According to r²SCAN, Pb2TeO5 [C2/c] (at 300 K) has a median mean free path Λ of thermal energy carriers of 3.0 nm, a v_median of heat-carrying phonons of 1.8 km/s and a τ_median of heat-conducting phonons of 2.7 ps. According to r²SCAN, Rb2Ni3S4 [Fmmm] (at 300 K) has a median mean free path Λ of thermal energy carriers of 12 nm, a v_median of heat-carrying phonons of 2.0 km/s and a τ_median of heat-conducting phonons of 7.0 ps. According to r²SCAN+U, Ruddlesden-Popper Sr3Mn2O7 (at 600 K) has a median mean free path Λ of thermal energy carriers of 13 nm, a v_median of heat-carrying phonons of 3.7 km/s and a τ_median of heat-conducting phonons of 3.5 ps. According to r²SCAN+rVV10, ordered Mg0.8Cd0.2Te [P3m1] (at 300 K) has a median mean free path Λ of thermal energy carriers of 68 nm, a v_median of heat-carrying phonons of 1.5 km/s and a τ_median of heat-conducting phonons of 42 ps. According to r²SCAN, ordered Mg0.2Zn0.8O [P3m1] (at 300 K) has a median mean free path Λ of thermal energy carriers of 74 nm, a v_median of heat-carrying phonons of 2.8 km/s and a τ_median of heat-conducting phonons of 32 ps. According to r²SCAN+U, NiCr2GeO6 [R3] (at 300 K) has a median mean free path Λ of thermal energy carriers of 110 nm, a v_median of heat-carrying phonons of 4.3 km/s and a τ_median of heat-conducting phonons of 21 ps. At the r²SCAN level, CeHf7O16 [P-1] (at 300 K) shows a median mean free path Λ of thermal energy carriers of 30 nm, a v_median of heat-carrying phonons of 2.8 km/s and a τ_median of heat-conducting phonons of 10 ps. At the r²SCAN+U level, Sr3CoRuO6 [C2/c] (at 300 K) shows a median mean free path Λ of thermal energy carriers of 23 nm, a v_median of heat-carrying phonons of 3.1 km/s and a τ_median of heat-conducting phonons of 5.7 ps. At the r²SCAN+rVV10 level, Ga2Te5 [I4/m] (at 600 K) shows a median mean free path Λ of thermal energy carriers of 27 nm, a v_median of heat-carrying phonons of 1.6 km/s and a τ_median of heat-conducting phonons of 16 ps. According to r²SCAN, Ba2ScIrO6 [Fm-3m] (at 600 K) has a median mean free path Λ of thermal energy carriers of 24 nm, a v_median of heat-carrying phonons of 3.0 km/s and a τ_median of heat-conducting phonons of 7.3 ps. At the r²SCAN+rVV10 level, ordered GeTe0.5Se0.5 [Pmc21] (at 300 K) shows a median mean free path Λ of thermal energy carriers of 6.3 nm, a v_median of heat-carrying phonons of 1.6 km/s and a τ_median of heat-conducting phonons of 3.6 ps. According to r²SCAN+U, double perovskite Sm2NiMnO6 (at 600 K) has a median mean free path Λ of thermal energy carriers of 30 nm, a v_median of heat-carrying phonons of 3.1 km/s and a τ_median of heat-conducting phonons of 7.9 ps.